Simulation summary

[PET-OMat-S (machine-learned potential)] CoCuRh₄O₈ [F-43m, No. 216], -2.25% uniaxial strain along [001]: volume = 11.2 Å³/atom
[TPSS] MgSiSb₂ [Pna2₁, No. 33]: volume = 30.8 Å³/atom